{"formula": "monoclinic GeSi₃C", "sg": "Cm", "case": "(010) surface plane, 5.3 Å thick film", "xc": "PBE", "mean density of states in a window of roughly ±0.2 eV centred on EF [states/eV per atom]": 0.250}
{"formula": "cubic iron (Fe)", "sg": "Fm3̄m", "case": "(110) surface plane, 8.4 Å thick film", "xc": "PBEsol", "remark": "doubtful", "mean density of states in a window of roughly ±0.2 eV centred on EF [states/eV per atom]": 2.008}
{"formula": "fluorite-type scandium dihydride", "sg": "Fm3̄m", "xc": "PBEsol", "mean density of states in a window of roughly ±0.2 eV centred on EF [states/eV per atom]": 0.234, "⟨vF⟩ [10⁵ m/s]": 5.662}
{"formula": "orthorhombic Cu₂MnSn", "sg": "Ama2", "case": "(100) surface plane, 8.5 Å thick film", "xc": "PBE", "remark": "not the ground state", "mean density of states in a window of roughly ±0.2 eV centred on EF [states/eV per atom]": 0.706, "spin polarization near the Fermi level [%]": -32.22, "max. atomic spin moment ms [μB]": 3.769}
{"formula": "NbMoWS6", "sg": "P1", "xc": "PBE+D3(BJ)", "mean density of states in a window of roughly ±0.2 eV centred on EF [states/eV per atom]": 0.360}
{"formula": "AlSb", "sg": "I-4m2", "case": "(100) surface, 16.3 Å film", "xc": "rev-vdW-DF2", "mean density of states in a window of roughly ±0.2 eV centred on EF [states/eV per atom]": 0.389}
{"formula": "orthorhombic calcium ruthenium trioxide (CaRuO₃)", "sg": "Pnma", "case": "(100) surface plane, 11.1 Å thick film", "xc": "r2SCAN", "mean density of states in a window of roughly ±0.2 eV centred on EF [states/eV per atom]": 0.199, "spin polarization near the Fermi level [%]": -99.69, "max. atomic spin moment ms [μB]": 1.097}
{"formula": "monoclinic CoNiCu", "sg": "C2/m", "case": "(100) surface plane, 18.3 Å thick film", "xc": "PBE", "mean density of states in a window of roughly ±0.2 eV centred on EF [states/eV per atom]": 1.021, "spin polarization near the Fermi level [%]": -66.47, "max. atomic spin moment ms [μB]": 1.727}
{"formula": "orthorhombic ordered Hf₀.₅Ti₀.₅Ge", "sg": "Amm2", "case": "(010) surface plane, 5.6 Å thick film", "xc": "LDA", "mean density of states in a window of roughly ±0.2 eV centred on EF [states/eV per atom]": 0.867}
{"formula": "orthorhombic TaMoSe₄", "sg": "Pmmn", "case": "2D sheet, 1-layer slab", "xc": "PBE+D3(BJ)", "mean density of states in a window of roughly ±0.2 eV centred on EF [states/eV per atom]": 0.599}
{"formula": "AuZnGa", "case": "(10-10) film, about 12 Å thick (on the ordered crystal's own axes), with Hg for the outermost Au", "xc": "vdW-DF2", "mean density of states in a window of roughly ±0.2 eV centred on EF [states/eV per atom]": 0.338}
{"formula": "D023 zirconium trialuminide", "sg": "I4/mmm", "case": "(100) surface plane, 10.0 Å thick film", "xc": "LDA", "mean density of states in a window of roughly ±0.2 eV centred on EF [states/eV per atom]": 0.423}
{"formula": "rock-salt HfC", "sg": "Fm-3m", "case": "(110) surface, 8.2 Å film", "xc": "WC", "mean density of states in a window of roughly ±0.2 eV centred on EF [states/eV per atom]": 0.432}
{"formula": "tetragonal NiAg₂Al₃", "sg": "P4/mmm", "case": "(110) surface plane, 4.2 Å thick film", "xc": "LDA", "remark": "doubtful", "mean density of states in a window of roughly ±0.2 eV centred on EF [states/eV per atom]": 0.298}
{"formula": "rhodium germanide (RhGe)", "case": "slab cut parallel to the (001) plane, ≈10 Å thick, Ge → Sb substitution at the outermost Ge sites", "xc": "WC", "mean density of states in a window of roughly ±0.2 eV centred on EF [states/eV per atom]": 0.507}
{"formula": "cubic FeCo₃", "sg": "Pm3̄m", "case": "(111) surface plane, 8.0 Å thick film", "xc": "r2SCAN", "mean density of states in a window of roughly ±0.2 eV centred on EF [states/eV per atom]": 0.835, "spin polarization near the Fermi level [%]": -73.62, "max. atomic spin moment ms [μB]": 2.991}
{"formula": "NaCl-type yttrium bismuthide", "xc": "PBE", "mean density of states in a window of roughly ±0.2 eV centred on EF [states/eV per atom]": 0.150, "⟨vF⟩ [10⁵ m/s]": 7.423}
{"formula": "tetragonal Co₂NiSi₆", "sg": "I4/mmm", "case": "(100) surface plane, 5.7 Å thick film", "xc": "PBE", "mean density of states in a window of roughly ±0.2 eV centred on EF [states/eV per atom]": 0.524}
{"formula": "orthorhombic La₂GaAl₂As", "sg": "Imm2", "case": "(010) surface plane, 4.3 Å thick film", "xc": "r2SCAN", "mean density of states in a window of roughly ±0.2 eV centred on EF [states/eV per atom]": 0.664}
{"formula": "silver subfluoride (Ag2F)", "sg": "P-3m1", "xc": "revPBE+D3(BJ)", "mean density of states in a window of roughly ±0.2 eV centred on EF [states/eV per atom]": 0.119}
{"formula": "ZrTiN2", "sg": "P4/mmm", "case": "(110) surface, 8.9 Å film", "xc": "PBEsol", "mean density of states in a window of roughly ±0.2 eV centred on EF [states/eV per atom]": 0.477}
{"formula": "rhombohedral TiMoC₂", "sg": "R3̄m", "case": "(101̄0) surface plane, 5.3 Å thick film", "xc": "PBE", "mean density of states in a window of roughly ±0.2 eV centred on EF [states/eV per atom]": 0.543}
{"formula": "tetragonal PrSbTe", "sg": "P4/nmm", "xc": "r2SCAN+rVV10", "mean density of states in a window of roughly ±0.2 eV centred on EF [states/eV per atom]": 0.236, "spin polarization near the Fermi level [%]": 21.76, "max. atomic spin moment ms [μB]": 1.880}
{"formula": "monoclinic Ti₅C₂N₃", "sg": "C2/m", "case": "(100) surface plane, 13.4 Å thick film", "xc": "optB88-vdW", "remark": "doubtful: the k-mesh, or the interpolation on it, may be too coarse", "mean density of states in a window of roughly ±0.2 eV centred on EF [states/eV per atom]": 0.321}